First-principles data

According to transition-state theory on HSE06-D3(BJ)//r2SCAN+rVV10, (tert-butyl)phosphine adsorbed on a-Si3N4 with 4.3 NH2/nm² and 4.3 NH/nm² (1.16 nm² supercell) (remark: not checked against measurements; one patch of a glass that a learned potential made; the slab has a lower form) has an Arrhenius activation energy of molecular desorption at 250 °C of 0.54 eV, a log10 of the rate coefficient for molecular desorption in s⁻¹ at 150 °C of 9.8, a log10 of the rate coefficient for molecular desorption in s⁻¹ at 250 °C of 11.1, a log10 of the rate coefficient for molecular desorption in s⁻¹ at 350 °C of 11.9 and a log10 of the rate coefficient for molecular desorption in s⁻¹ at 450 °C of 12.4.